Simulation summary

compound  symmetry  system  functional  remark  result  experimental value
VMn₂  P6₃/mmc, no. 194  in the unit cell of TiMn₂  TPSS  doubtful: the average over energy may be far from the value at the Fermi level itself, and can even change the other way  N(E) within ~0.4 eV of E_F 1.563 states/eV per atom  -
CuPt-ordered InGaP2  R3m  -  GW (G0W0 from PBE)  -  calculated minimum direct energy gap 1.209 eV  band gap = 1.8 eV (CuPt-ordered, 298 K, approximate, spontaneously ordered sample)